DFT results

When a neutral N vacancy (next to 3 Cr and 3 Nb) in Nb2MoCrN4 in Pm (32-atom cell) is calculated with BEEF-vdW, the mean density of states in a window of roughly ±0.4 eV centred on E$_F$ is 0.404 states/eV per atom, the spin polarization around the Fermi energy is 3.19 %, the net spin magnetic moment per cell is 0.298 Bohr magnetons and the largest local magnetic moment (spin contribution) is 2.416 Bohr magnetons. We ran r²SCAN on a substitutional Au impurity at the Co site ($\mathrm{Au_{Co}}$) in LaCo in #194 (1 in 16) and found that its mean density of states in a window of roughly ±0.4 eV centred on E$_F$ is 0.680 states/eV per atom, its spin polarization around the Fermi energy is 9.63 % and its largest local magnetic moment (spin contribution) is 1.124 Bohr magnetons. We ran HSE06 on a neutral Ga vacancy (site 3 of 3) in Ca4MgGa3 in P4/mmm (32-atom cell) and found that its mean density of states in a window of roughly ±0.4 eV centred on E$_F$ is 0.420 states/eV per atom. When Ti12Al4C7P in P-6m2 (far pair) is calculated with r2SCAN+D3(BJ)-ATM, the mean density of states in a window of roughly ±0.4 eV centred on E$_F$ is 0.317 states/eV per atom and the pair interaction energy E$_{int}$ (negative values indicate attraction) is -0.196 eV. We ran LDA on Pt$_9$Pd$_2$Au in #123 and found that its mean density of states in a window of roughly ±0.4 eV centred on E$_F$ is 1.507 states/eV per atom. When orthorhombic dicobalt silicide is calculated with PBEsol, the mean density of states in a window of roughly ±0.4 eV centred on E$_F$ is 0.994 states/eV per atom, the spin polarization around the Fermi energy is -3.66 % and the largest local magnetic moment (spin contribution) is 0.287 Bohr magnetons. When aluminium monosulfide in #225 is calculated with vdW-DF-cx, the mean density of states in a window of roughly ±0.4 eV centred on E$_F$ is 0.381 states/eV per atom. When Zn$_3$Al in #123 is calculated with PBEsol, the mean density of states in a window of roughly ±0.4 eV centred on E$_F$ is 0.311 states/eV per atom. When a neutral C vacancy ($\mathrm{V_{C}}$) (site 3 of 6) in TiTaNbC$_3$ in #156 (48-atom cell) is calculated with MS-B86bl, the mean density of states in a window of roughly ±0.4 eV centred on E$_F$ is 0.318 states/eV per atom. We ran HSE12 on Y substituting for Ca in CaAl3Ge in P1 (1 in 5) and found that its mean density of states in a window of roughly ±0.4 eV centred on E$_F$ is 0.341 states/eV per atom. We ran LDA (VWN) on a substitutional Mo impurity at the Cr site ($\mathrm{Mo_{Cr}}$) in L12 CrNi$_3$ (1 in 8) and found that its mean density of states in a window of roughly ±0.4 eV centred on E$_F$ is 1.182 states/eV per atom, its spin polarization around the Fermi energy is 64.82 %, its net spin magnetic moment per cell is 16.86 Bohr magnetons and its largest local magnetic moment (spin contribution) is 2.108 Bohr magnetons. We ran rVV10+SOC on As substituting for Ta (site 2 of 2) in 6R-TaSe2 in R3m (1 in 8) and found that its mean density of states in a window of roughly ±0.4 eV centred on E$_F$ is 0.402 states/eV per atom.